Computed values

| formula | case | method | remark | result |
|---|---|---|---|---|
| monolayer AlS (GaSe type) on monolayer PtS₂, parallel-stacked, AbC AbbA | stacking notation starts at the bottom, capitals mark anions, common in-plane lattice imposed on the layers | rev-vdW-DF2 | not checked against measurements | distance from the top atomic plane of the lower layer to the bottom atomic plane of the upper layer 2.980 angstrom; electrostatic potential offset between vacuum plateaus (top minus bottom) 275.9 mV; interlayer shear phonon frequency with the layers treated as rigid 21.7 cm-1; LB mode frequency (rigid-layer approximation) 33.6 cm-1 |
| bilayer of PtSSe (Se-Pt-S from the bottom) on PtSe₂ in AbC AcB stacking | stacking notation starts at the bottom, capitals mark anions, common in-plane lattice imposed on the layers | optB86b-vdW | not checked against measurements; sensitive to the choice of valence shells | distance from the top atomic plane of the lower layer to the bottom atomic plane of the upper layer 2.881 angstrom |
| SnSSe (Se-Sn-S from the bottom) on SnSe₂ bilayer with both layers on AbC sites | stacking notation starts at the bottom, capitals mark anions, common in-plane lattice imposed on the layers | optB86b-vdW | not checked against measurements; sensitive to the choice of valence shells | distance from the top atomic plane of the lower layer to the bottom atomic plane of the upper layer 2.963 angstrom |
| a parallel bilayer of GaSe in AbbA BccB stacking | under a vertical pressure of 8 GPa, sites lettered from the bottom, anions in capitals | optB86b-vdW | not checked against measurements; sensitive to the choice of valence shells | distance from the top atomic plane of the lower layer to the bottom atomic plane of the upper layer 2.545 angstrom |
| SnSSe (S-Sn-Se upward) stacked on GaSe in the AbbA BcA configuration | stacking notation starts at the bottom, capitals mark anions, common in-plane lattice imposed on the layers | rev-vdW-DF2 | not checked against measurements; sensitive to the choice of valence shells | distance from the top atomic plane of the lower layer to the bottom atomic plane of the upper layer 3.025 angstrom |
| bilayer of GaSe-type GaInSe2 (Se-In-Ga-Se from the bottom) on ZrSe2 in AbC AbbA stacking | stacking notation starts at the bottom, capitals mark anions, common in-plane lattice imposed on the layers | DFT (LDA) | not checked against measurements | distance from the top atomic plane of the lower layer to the bottom atomic plane of the upper layer 2.853 angstrom; electrostatic potential offset between vacuum plateaus (top minus bottom) 353.7 mV; interlayer shear phonon frequency with the layers treated as rigid 16.4 cm-1; LB mode frequency (rigid-layer approximation) 30.9 cm-1 |
| a bilayer of HfSSe (S-Hf-Se from the bottom) on SnS2 in AbC AbC stacking | sites lettered from the bottom, anions in capitals, strained to a common lattice | rev-vdW-DF2 | not checked against measurements; sensitive to the choice of valence shells | distance from the top atomic plane of the lower layer to the bottom atomic plane of the upper layer 2.940 angstrom |